Calculations on Sr at the Bi position in Bi2Si3O9 (No. 176) (1 in every 4 substituted) with RS-DDH yield a calculated largest Eg near the Fermi energy of 3.906 eV, a calculated E_LUMO − E_HOMO of 2.115 eV, a net spin magnetisation per cell of 1 μ_B and a highest spin moment of any atom of 0.161 μ_B.
Calculations on cubic double perovskite Ba2UZnO6 with HSE06 hybrid DFT yield a calculated largest Eg near the Fermi energy of 3.733 eV and a calculated E_LUMO − E_HOMO of 3.733 eV.
Calculations on Eu at the Y position in Sr3YRhO6 (No. 167) (1 in every 4 substituted) with HSE06 hybrid DFT (remark: doubtful) yield a calculated largest Eg near the Fermi energy of 2.636 eV.
Calculations on Sr3SiO5 (P4/ncc) with DFT-LDA yield a calculated largest Eg near the Fermi energy of 3.777 eV and a calculated E_LUMO − E_HOMO of 3.777 eV.